{"compound": "InGaZnO4 in the amorphous phase", "system": "O atom (bonded to 1 In, 1 Ga and 1 Zn; 3.13 Å from the defect) at an O vacancy (charge +2; the missing O was bonded to 2 In and 2 Ga; nearest metals Ga at 2.2 Å, In at 2.3 Å, Ga at 2.3 Å, In at 2.7 Å and Zn at 3.0 Å)", "method": "r²SCAN", "remark": "not checked against measurements; a learned potential made the glass; includes a lasting rearrangement of the glass; without the cell's charged background, about 0.2 eV higher per unit of positive charge; with the core hole its sign may differ", "O 1s BE shift (initial state only) vs. mean O BE of the defect-free film [eV]": -0.16, "change in the atom's initial-state O 1s binding energy on introducing the defect [eV]": 0.00}
{"compound": "amorphous InGaZnO_x (In/Ga/Zn molar ratio 2/1/1)", "system": "O atom (neighbours In at 2.04 Å (which has 4 O), Zn at 2.07 Å (4 O), In at 2.10 Å (6 O), In at 2.11 Å (6 O)), defect-free, melt-quenched sample 7", "method": "r²SCAN", "remark": "not checked against measurements; a learned potential made the glass", "O 1s BE shift (initial state only) vs. mean O BE of the defect-free film [eV]": 0.27}
{"compound": "amorphous In-Zn oxide (In:Zn = 1:3)", "system": "O atom (bonded to 1 In and 3 Zn; 3.06 Å from the defect) at an O vacancy holding one H (charge +1; as H on metal; the missing O was bonded to 2 In and 2 Zn; nearest metals Zn at 1.8 Å, Zn at 2.3 Å, In at 2.5 Å, In at 2.6 Å and Zn at 2.8 Å)", "method": "r²SCAN", "remark": "not checked against measurements; a learned potential made the glass; without the cell's charged background, about 0.2 eV higher per unit of positive charge; with the core hole its sign may differ", "O 1s BE shift (initial state only) vs. mean O BE of the defect-free film [eV]": -0.08, "change in the atom's initial-state O 1s binding energy on introducing the defect [eV]": 0.00}
{"compound": "amorphous InGaZnO_x (In/Ga/Zn molar ratio 4/2/3)", "system": "O atom (bonded to 3 In and 1 Zn; 3.73 Å from the defect) at an O vacancy holding one H (charge -1; as H on metal; the missing O was bonded to 3 In and 1 Zn; nearest metals In at 1.9 Å, In at 2.2 Å, In at 2.2 Å, In at 2.4 Å and Zn at 2.9 Å)", "method": "r²SCAN", "remark": "not checked against measurements; a learned potential made the glass; it may ionize in a larger cell; metals trap two of the electrons, and in HSE06 such forms are almost never as stable as charge +1; without the cell's charged background, about 0.2 eV higher per unit of positive charge; with the core hole its sign may differ", "O 1s BE shift (initial state only) vs. mean O BE of the defect-free film [eV]": -0.18, "change in the atom's initial-state O 1s binding energy on introducing the defect [eV]": -0.44}